Computed values

FeMn3 (space group Immm, No. 71) (elements: metals) was studied in DFT-r2SCAN, where its lowest E_f (antisite pair) equals 0.29 eV.
Within DFT-r2SCAN, CuMnLaP2 (space group I-4m2, No. 119) is found to have a G-modulus of 41 GPa and a tensile modulus of 107 GPa.
Pt5SrSi2 (space group Immm, No. 71) was studied in DFT-r2SCAN, where its bulk modulus equals 162 GPa.
Within DFT-r2SCAN, La4AsTe7 (space group P-4m2, No. 115) is found to have a magnetic moment of 0.00 μ_B/atom.
Within DFT-r2SCAN, TiIr (space group P4/mmm) is found to have a bulk modulus of 246 GPa.
Within DFT-r2SCAN, the (110) surface plane of InRh2Mg (space group Fm-3m, No. 225) is found to have a γ_surf of 1.68 J m-2.
Within DFT-r2SCAN, Hf2GaGe (space group P21/m) is found to have a V/N of 18.1 Å³ per atom.
Within DFT-r2SCAN, the (100) surface plane of ThBa6O8 (space group Fm-3m, No. 225) is found to have an E_ads(H) on an anion of 0.27 eV.
Within G0W0 from r²SCAN (with r²SCAN's spin-orbit coupling added), Pb3GeI8 (space group R-3m, No. 166) is found to have a computed minimum direct band gap (G0W0+SOC) of 2.62 eV and a computed minimum direct gap minus fundamental gap from G0W0 with spin-orbit coupling of 0.00 eV.
Within HSEsol, In2TeSe2 (space group I41md) is found to have a formation energy from the elements of -0.56 eV atom⁻¹.
Within DFT-r2SCAN, In3Au2Tb3 (space group P-62m, No. 189) is found to have a formation energy from the elements of -0.81 eV atom⁻¹.
Al2Ge2O7 (space group C2/c, No. 15) was studied in DFT-r2SCAN, where its self-trapped electron level depth equals 2.26 eV, its stabilization energy due to electron self-trapping equals 0.06 eV and its self-trapping energy of a metal- or metalloid-centered electron polaron equals 0.06 eV.
Within DFT-r2SCAN, RuMg2Sc2 (space group I4/mmm, No. 139) is found to have a formation energy from the elements of -0.35 eV atom⁻¹.
The (110) surface of Ca3CoMnO6 (space group C2/c) was studied in r²SCAN+U+rVV10, where its γ_surf equals 1.59 J m-2.
Within DFT-PBEsol, the (111) surface plane of Zr5N2 (space group C2/c, No. 15) is found to have a γ_surf of 2.15 J m-2.
The (103) surface plane of TiHf2N (space group Immm, No. 71) was studied in DFT-r2SCAN (remark: on (103), with the saddle 0.69 eV below the gas), where its kinetic barrier to dissociative adsorption of H2O gas with the r2SCAN meta-GGA equals 0.00 eV.
Within DFT-r2SCAN, the (101) surface of Li3Cu2O4 (space group C2/m) is found to have a γ_surf of 0.53 J m-2.
Within DD-r²SCANH with spin-orbit coupling, AgZn2AlO4 (space group I-42m) is found to have a smallest vertical gap relative to the band gap Eg, both from DD-r2SCANH of 0.52 eV.
Al2GeTe (space group R-3m, No. 166) was studied in DFT-HSE06, where its computed minimum vertical gap between the valence and conduction bands equals 0.63 eV.
Sr7Bi16CuO48 (space group C2/m) was studied in DFT-HSE06 (remark: the magnetic order is undecided), where its magnetic moment equals 0.01 μ_B/atom.
The (001) surface plane of GaFeMgO4 (space group P4_122, No. 91) was studied in r²SCAN+U, where its γ_surf equals 1.56 J m-2.
Ni2Hf3Si3 (space group Cmcm, No. 63) was studied in DFT-r2SCAN, where its elongation of the equilibrium crystal shape equals 1.03, its flatness of the Wulff construction equals 1.099, its percentage of total facet area from the dominant form in the equilibrium morphology equals 25 %, its Wulff-averaged surface energy equals 2.23 J m-2, its energy of formation for a particle 5 nanometres in size equals -0.641 eV atom⁻¹ and its degree of sphericity of the equilibrium crystal habit equals 0.96.
The (001) surface plane of InBi6Y17O36 (space group P1, No. 1) was studied in DFT-r2SCAN, where its γ_surf equals 0.93 J m-2.
zinc blende indium monoantimonide (space group F-43m, No. 216) was studied in DFT-HSE06, where its computed minimum vertical gap between the valence and conduction bands equals 0.26 eV. In the lab, it shows a band gap of 0.17 eV (sphalerite, 300 K, direct).